According to r2SCAN+rVV10, AgCdGaTe3 (Cm, No. 8) has a shear modulus of elasticity of 15.0 GPa, a Young's modulus (Y) of 40.6 GPa, a ν of 0.35, a crystallographic density Dx of 5.88 g/cm3, a bulk modulus under hydrostatic loading of 46.0 GPa and a universal anisotropy index A^U of 0.99.

At the r2SCAN level, CoSbP (Pbca, No. 61) shows an electron DOS mass mde of 1.5 m₀, an effective conduction band density of states (300 K) of 4.4e+19 per cm³, an energy separation to the next conduction band of 0.00 eV, a hole effective mass mp* of 0.44 m₀, a mh* (DOS) of 1.1 m₀ and a Nv at 300 K of 3.1e+19 per cm³.

At the r2SCAN+rVV10 level, In4S3 (Pnnm, No. 58) shows an elastic tensor component C44 of 26.4 GPa, an elastic tensor component C55 of 18.4 GPa and an elastic tensor component C66 of 20.6 GPa.

At the r2SCAN+rVV10 level, KLiCu2Cl4 (I222) shows a shear modulus of elasticity of 9.3 GPa, a Young's modulus (Y) of 23.8 GPa, a ν of 0.28, a crystallographic density Dx of 2.90 g/cm3, a bulk modulus under hydrostatic loading of 17.2 GPa and a universal anisotropy index A^U of 0.53.